Simulation summary

formula	symmetry	method	volume [Å³/atom]
SnGaSb	P-3m1, #164	LDA	30
SnCd2GeAs4	I-4, #82	r²SCAN	27